First-principles data

Crystal  Space group  Case  Method  Remark  Result
hexagonal antiperovskite Ba3NSb  P63/mmc, No. 194  -  HSE06  -  computed minimum direct energy gap 1.487 eV
K2PtCl4  P4/mmm, No. 123  Br on the Cl site (Br_{Cl}), sublattice concentration 1/16  HSE03  -  computed largest spacing between adjacent energy levels near the Fermi level 3.003 eV; computed HOMO-LUMO energy gap ΔE_HL 3.003 eV
GeSi2O6  C2  neutral Li interstitial, 36-atom cell, from the pure elements  PBEsol+D3(BJ)  doubtful: it includes the strain energy of another functional's geometry  formation enthalpy -0.46 eV
MoSTe  P-3m1, No. 164  Br on the S site (Br_{S}), sublattice concentration 1/8  LDA  -  computed HOMO-LUMO energy gap ΔE_HL 0.000 eV